GGA-PBE run on ZnGeN₂ (zinc germanium nitride) (#160), (0001) plane strained biaxially by +1.6%, remaining dimensions unchanged finished: lowest Γ-point phonon frequency excluding acoustic modes (imaginary reported as negative) = 120.6 1/cm
GGA-PBE run on Si₂GeSn (#115) finished: lowest Γ-point phonon frequency excluding acoustic modes (imaginary reported as negative) = 78.56 1/cm
PET-MAD-S 1.6 (machine-learned potential) run on TaAl (P4/mmm) finished: lowest Γ-point phonon frequency excluding acoustic modes (imaginary reported as negative) = 221.2 1/cm
GGA-PBE run on AlGaB₂N₄ (#6) finished: lowest Γ-point phonon frequency excluding acoustic modes (imaginary reported as negative) = 202.8 1/cm, direction-averaged optical dielectric constant = 5.199, n_avg (long-wavelength limit, mean over directions) = 2.280
GGA-PBEsol run on Co₆WTa (#123) finished: lowest Γ-point phonon frequency excluding acoustic modes (imaginary reported as negative) = 129.3 1/cm
DFT-LDA run on Pb₂SSe (#166), at a pressure of 2 GPa finished: lowest Γ-point phonon frequency excluding acoustic modes (imaginary reported as negative) = 62.39 1/cm
GGA-PBEsol run on Hf2ZrTiO8 (C222) finished: lowest Γ-point phonon frequency excluding acoustic modes (imaginary reported as negative) = 94.80 1/cm
PBE+D3(BJ) run on Al₂AsN (#123), -4.5% axial strain in the [100] direction finished: lowest Γ-point phonon frequency excluding acoustic modes (imaginary reported as negative) = -330.7 1/cm